Computed values

We ran DFT (PBEsol) on TaNb2W2Ti in Cmmm (remark: without LO-TO splitting) and found that its highest zone-center phonon frequency is 207 cm⁻¹.
When Mo1 S2 Se2 Sn1 in P-6m2 is calculated with r2SCAN+rVV10 (remark: without LO-TO splitting), the highest zone-center phonon frequency is 375 cm⁻¹.
When Fe1 In2 Ru1 Sc2 in Amm2 (+1.2% uniaxial strain along [100]) is calculated with r2SCAN meta-GGA (remark: without LO-TO splitting), the highest zone-center phonon frequency is 282 cm⁻¹.
When Na2 Ra1 S4 Si1 in I-42m is calculated with r2SCAN+D3(BJ) (remark: without LO-TO splitting), the highest zone-center phonon frequency is 508 cm⁻¹.